ZnCu₂GeTe₄ (I-4, no. 82), temperature: 300, doping: 20
functional: scattering in proportion to the density of states in r²SCAN with spin-orbit coupling
Seebeck coefficient with 10²⁰ electrons per cm³ at 300 K, with scattering in proportion to the density of states: -22 μV/K
Seebeck coefficient with 10²⁰ holes per cm³ at 300 K, with scattering in proportion to the density of states: 41 μV/K

RbNaIn2Te4 (I422), temperature: 300, doping: 20
functional: scattering in proportion to the density of states in r²SCAN with spin-orbit coupling
Seebeck coefficient with 10²⁰ electrons per cm³ at 300 K, with scattering in proportion to the density of states: -4 μV/K
Seebeck coefficient with 10²⁰ holes per cm³ at 300 K, with scattering in proportion to the density of states: 164 μV/K

SnCs (P4₂/nmc, no. 137), temperature: 300, doping: 20
functional: scattering in proportion to the density of states in r²SCAN with spin-orbit coupling
Seebeck coefficient with 10²⁰ electrons per cm³ at 300 K, with scattering in proportion to the density of states: -133 μV/K
Seebeck coefficient with 10²⁰ holes per cm³ at 300 K, with scattering in proportion to the density of states: 208 μV/K

Sn₃Cs₄Br₁₂ (R-3m, no. 166), temperature: 300, doping: 20
functional: scattering in proportion to the density of states in r²SCAN with spin-orbit coupling
Seebeck coefficient with 10²⁰ electrons per cm³ at 300 K, with scattering in proportion to the density of states: -95 μV/K
Seebeck coefficient with 10²⁰ holes per cm³ at 300 K, with scattering in proportion to the density of states: 177 μV/K

CuTlSb₂Te₄ (Cmc2₁, no. 36), temperature: 300, doping: 20
functional: scattering in proportion to the density of states in r²SCAN with spin-orbit coupling
Seebeck coefficient with 10²⁰ electrons per cm³ at 300 K, with scattering in proportion to the density of states: -30 μV/K
Seebeck coefficient with 10²⁰ holes per cm³ at 300 K, with scattering in proportion to the density of states: 72 μV/K

RaTe2 (C2/c), temperature: 300, doping: 20
functional: scattering in proportion to the density of states in r²SCAN with spin-orbit coupling
Seebeck coefficient with 10²⁰ electrons per cm³ at 300 K, with scattering in proportion to the density of states: -97 μV/K
Seebeck coefficient with 10²⁰ holes per cm³ at 300 K, with scattering in proportion to the density of states: 206 μV/K

BaAg₂GeS₄ (I-42m, no. 121), temperature: 300, doping: 20
functional: scattering in proportion to the density of states in r²SCAN with spin-orbit coupling
Seebeck coefficient with 10²⁰ electrons per cm³ at 300 K, with scattering in proportion to the density of states: -14 μV/K
Seebeck coefficient with 10²⁰ holes per cm³ at 300 K, with scattering in proportion to the density of states: 46 μV/K

CuCs₂Sb (Cmcm, no. 63), temperature: 300, doping: 20
functional: scattering in proportion to the density of states in r²SCAN with spin-orbit coupling
Seebeck coefficient with 10²⁰ electrons per cm³ at 300 K, with scattering in proportion to the density of states: -127 μV/K
Seebeck coefficient with 10²⁰ holes per cm³ at 300 K, with scattering in proportion to the density of states: 159 μV/K

BiTlNa₂ (Fm-3m, no. 225), temperature: 300, doping: 20
functional: scattering in proportion to the density of states in r²SCAN with spin-orbit coupling
Seebeck coefficient with 10²⁰ electrons per cm³ at 300 K, with scattering in proportion to the density of states: -9 μV/K
Seebeck coefficient with 10²⁰ holes per cm³ at 300 K, with scattering in proportion to the density of states: -22 μV/K

CsMgBi (P4/nmm), temperature: 300, doping: 20
functional: scattering in proportion to the density of states in r²SCAN with spin-orbit coupling
Seebeck coefficient with 10²⁰ electrons per cm³ at 300 K, with scattering in proportion to the density of states: -34 μV/K
Seebeck coefficient with 10²⁰ holes per cm³ at 300 K, with scattering in proportion to the density of states: 36 μV/K

CuSrAs (P6₃/mmc, no. 194), temperature: 300, doping: 20
functional: scattering in proportion to the density of states in r²SCAN with spin-orbit coupling
Seebeck coefficient with 10²⁰ electrons per cm³ at 300 K, with scattering in proportion to the density of states: -99 μV/K
Seebeck coefficient with 10²⁰ holes per cm³ at 300 K, with scattering in proportion to the density of states: 32 μV/K

Bi₂AgCs₄Fr (R-3m, no. 166), temperature: 300, doping: 20
functional: scattering in proportion to the density of states in r²SCAN with spin-orbit coupling
Seebeck coefficient with 10²⁰ electrons per cm³ at 300 K, with scattering in proportion to the density of states: -8 μV/K
Seebeck coefficient with 10²⁰ holes per cm³ at 300 K, with scattering in proportion to the density of states: 154 μV/K